First-principles data

## rutile-structured TiO2 with 2 lanthanum substituted for titanium and 1 missing oxygen atom per 8 formula units, lowest in energy of the arrangements tried, relaxed to σij = 0, P1 space group, indexed on the ideal rutile cell with a ≤ b
r²SCAN+rVV10 results
remark: this method missed its lab check; the rutile cell is probably only metastable; the rutile cell is partly reconstructed; undoped rutile TiO2 comes out much too soft
c-axis soft-mode contribution normalized to the c-axis ionic dielectric constant: 0.13

## perovskite-phase SrZrO3 with Ca occupying 4 of the Sr sites in 8 formula units, 1 SQS cell, unstressed, sp. gr. Pm, apc ≤ bpc ≤ cpc
LDA results
remark: the same calculation in r2SCAN+rVV10 missed its lab check; the perovskite cell's tilts and polarity may come from its cation order; the cell is polar, so this may be a frozen ferroelectric's response
c-axis soft-mode contribution normalized to the c-axis ionic dielectric constant: 0.18

## rutile TiO2 with 2 Ti replaced by Sr and 2 oxygen vacancies in a supercell of 8 formula units, lowest in energy of the arrangements tried, relaxed to σij = 0, P1 space group, indexed on the ideal rutile cell with a ≤ b
r²SCAN+rVV10 results
remark: this method missed its lab check; the rutile cell is probably only metastable; the rutile cell is partly reconstructed; functionals give different forms of the rutile cell; undoped rutile TiO2 comes out much too soft
c-axis soft-mode contribution normalized to the c-axis ionic dielectric constant: 0.13